Calculated properties

- In-Ga-Zn oxide (amorphous, 1:3:6 metal atomic ratio), O atom (bonded to 2 Ga and 2 Zn; 3.35 Å from the defect) at interstitial H (charge +1; as a hydroxyl; nearest metals Zn at 2.4 Å, Zn at 2.4 Å, Zn at 2.6 Å, Ga at 2.8 Å and Zn at 2.8 Å): r2SCAN (remark: not checked against measurements; a learned potential made the glass; includes a lasting rearrangement of the glass; without the cell's charged background, about 0.2 eV higher per unit of positive charge; with the core hole its sign may differ) O 1s BE shift (initial state only) vs. mean O BE of the defect-free film 0.08 eV, initial-state O 1s core-level shift (CLS) from the same atom's binding energy in the pristine structure 0.13 eV
- I-substituted H:Si(100)-(2×1) (5.1 I/nm² replacing H, originally one H per dimer atom), recoil ejection of SiI from the surface, SiI group with 3 Si–Si bonds to the solid and its Si at 2.35 Å below the outermost atom, launched as a whole along the outward normal, 1.18 nm² surface cell, T = 0 K: r2SCAN (remark: Bader's method divides the host's own bonds unreliably) initial Bader charge of the Si recoil atom 0.51 e, average net atomic charge (Bader) per Si atom bonded to it before the recoil is applied 0.13 e
- LaCl3 (10-10), reaction La(acnac)* + 2 Cl* → La vacancy + LaCl2(acnac)(g) (acnac = 4-iminopent-2-en-2-olate) at a top La atom (originally bonded to 8 Cl), A = 1.96 nm² per surface cell: HSE06-D3(BJ)//r2SCAN+rVV10 (remark: not checked against measurements) desorption energy of the etching product 4.81 eV
- molybdenum disilicide (#139), freestanding 2.27 nm thick membrane with (110) surface orientation, made, 10-layer slab at 300 K, current in the [1-1-1] direction: r2SCAN (remark: not checked against measurements) ballistic electrical conductance per unit width with a rigid -0.2 eV shift of the Fermi level 5.14 G₀/nm, ballistic electrical conductance per unit width with a rigid -0.1 eV shift of the Fermi level 5.19 G₀/nm, ballistic electrical conductance per unit width with a rigid +0.1 eV shift of the Fermi level 8.04 G₀/nm, ballistic electrical conductance per unit width with a rigid +0.2 eV shift of the Fermi level 7.45 G₀/nm
- rutile (titanium dioxide), chromium dopant on a titanium site, charge 0, spin 1, about C2 symmetry, nucleus: Ti with 6 O at 1.90 to 2.01 Å, 2.93 Å from the atom with the most spin, mean of 2 alike: DD-PBE0 on HSE06 geometries Voronoi spin population of the atom 0.009 electrons
- amorphous oxide of Ga and Zn in the atomic ratio 5:1, O atom (neighbours Ga at 1.83 Å (which has 4 O), Ga at 1.88 Å (5 O), Zn at 2.04 Å (5 O), Ga at 2.13 Å (5 O)), defect-free, melt-quenched sample 6, broadened by 1 eV, energy scale aligned to the experimental peak of ZnO: r2SCAN with a full core hole (remark: such values missed their lab check; a learned potential made the glass) O K-edge XANES onset energy at σ = 0.25 Mb 533.19 eV, intensity-weighted mean energy of the O K-edge absorption (528–548 eV) 539.16 eV, photon energy of the 1st of 2 absorption maxima at the oxygen K edge 535.1 eV, photon energy of O K-edge absorption peak 2 of 2 540.2 eV
- SiH3Cl* → SiH2Cl* + H* on the Ni-terminated (100) surface of δ-Ni2Si (b < a < c setting) with 5.7 CO/nm² preadsorbed, lateral cell area: 1.05 nm²: harmonic transition-state theory on optB88-vdW//rev-vdW-DF2 (remark: the same calculation in rev-vdW-DF2 missed its lab check on clean surfaces' barriers; the layer rearranges into a higher form than its reference, and a lower one may exist; it may split as it lands) log10(k1/s⁻¹), forward step, T = 200 °C 12.8, log10(k1/s⁻¹), forward step, T = 300 °C 12.9, log10(k1/s⁻¹), forward step, T = 400 °C 12.9
- zinc-blende ZnS (F-43m), Ag on Zn's site, in its lowest form at each charge: r2SCAN (remark: not checked against measurements) defect relaxation volume for q = 0 6.4 Å3, min. slope of formation energy vs. (001) biaxial tensile strain across orientational variants of the defect, charge 0 -74 meV/%, max. slope of formation energy vs. (001) biaxial tensile strain across orientational variants of the defect, charge 0 -1 meV/%, strain derivative of the defect formation energy for uniaxial stress along [110] (tensile strain positive), charge state 0, minimum over defect orientations -38 meV/%, rate of change of the formation energy with uniaxial-stress tensile strain along [110], q = 0, highest value over orientations 0 meV/%